DFT results

K1 O8 Re2 Tl1 (space group P-1) was studied in r²SCAN, of the electrons alone, at long wavelengths, where its Δn equals 0.008 and its refractive index (RI) equals 1.764.